DFT results

Crystal & Symmetry & Functional & Index of refraction at 33° to the a-axis for a wavelength of 589 nm & Refractive index along the b axis at 589 nm & Index of refraction at 589 nm for light polarized 39° from the c-axis \\
\hline
BiPO4 & P21/m & r2SCAN shifted to the HSE06 gap + SOC & 1.97 & 1.99 & 2.07 \\